DFT results

monoclinic Cd2Zn2Se3Te (C2); r2SCAN; ΔE_f -0.7 eV per atom
ScTi2Ga4 (I4/mmm); LDA (remark: doubtful: it includes the strain energy of another functional's geometry); ΔE_f -0.6 eV per atom
orthorhombic Ge2Si7C (Imm2); GAM; ΔE_f 0.3 eV per atom
tetragonal Ba4Bi2S (I4/mmm); AM05; ΔE_f -1.3 eV per atom
trigonal RhGe4 (P3121); r2SCAN+rVV10; ΔE_f -0.1 eV per atom
rhombohedral CoI3 (R-3); r2SCAN+rVV10; ΔE_f -0.5 eV per atom
InSn3 (P-6m2); r2SCAN (remark: doubtful: it includes the strain energy of another functional's geometry); ΔE_f 0.2 eV per atom
tetragonal MoPtNi2 (I4/mmm); HSE06 (remark: doubtful: it includes the strain energy of another functional's geometry); ΔE_f 0.0 eV per atom
monoclinic Sc2Mn2CoAl (C2/m); optB86b-vdW (remark: doubtful: it includes the strain energy of another functional's geometry); ΔE_f -0.3 eV per atom
orthorhombic La4NiPdN4 (Cmmm); PET-OMat-S (machine-learned potential); ΔE_f -1.2 eV per atom
monoclinic BaAg2GeSeS3 (Cm); r2SCAN; ΔE_f -0.9 eV per atom
monoclinic W5Cr (C2/m); MS-B86bl (remark: doubtful: it includes the strain energy of another functional's geometry); ΔE_f 0.1 eV per atom
SrCa2Ir (Cmcm); HSE06 (remark: doubtful: it includes the strain energy of another functional's geometry); ΔE_f -0.2 eV per atom
tetragonal CaRh2GeP (I4mm); PBEsol; ΔE_f -1.0 eV per atom
orthorhombic BaNi2Si (Pmmn); PBEsol; ΔE_f -0.5 eV per atom
rhombohedral CuGaSn2O6 (R3); LAK (remark: doubtful: it includes the strain energy of another functional's geometry); ΔE_f -1.7 eV per atom
rhombohedral Ta2Cr3Fe (R-3m); LDA (remark: doubtful: it includes the strain energy of another functional's geometry); ΔE_f -0.1 eV per atom
monoclinic CsRbPuO2Br4 (Cm); PBEsol; ΔE_f -2.0 eV per atom
trigonal TiPd7Cu4 (P-3m1); BEEF-vdW (remark: doubtful: it includes the strain energy of another functional's geometry); ΔE_f -0.2 eV per atom
hexagonal Ta3Te4 (P63/m); PBEsol; ΔE_f -0.3 eV per atom
monoclinic Ge2Sb2Se5 (Cm); LDA; ΔE_f -0.2 eV per atom
monoclinic Li2Al2SeTe3 (C2); r2SCAN; ΔE_f -0.9 eV per atom
cubic MgRh2Si (Fm-3m); r2SCAN-L (remark: doubtful: it includes the strain energy of another functional's geometry); ΔE_f -0.7 eV per atom
monoclinic PdNb2S4Se2 (C2/m); rVV10; ΔE_f -0.9 eV per atom
orthorhombic Mn4VPtC2 (Immm); PBEsol; ΔE_f -0.3 eV per atom
orthorhombic TaAu5 (Amm2); BEEF-vdW (remark: doubtful: it includes the strain energy of another functional's geometry); ΔE_f 0.1 eV per atom
monoclinic Al2TeSSe (Cc); mBEEF; ΔE_f -0.9 eV per atom
rhombohedral Ti2CoIr3 (R-3m); LDA (remark: doubtful: it includes the strain energy of another functional's geometry); ΔE_f -0.4 eV per atom
Mo2W2PdPt7 (Pmm2); PET-OMat-S (machine-learned potential); ΔE_f -0.3 eV per atom
hexagonal Zr3Rh2AuAl3 (P-62m); HSE06 (remark: doubtful: it includes the strain energy of another functional's geometry); ΔE_f -0.9 eV per atom
Ti2Si (I4/mcm); PBEsol; ΔE_f -0.7 eV per atom
MoCoNi2Si5 (I-4m2); PBEsol; ΔE_f -0.4 eV per atom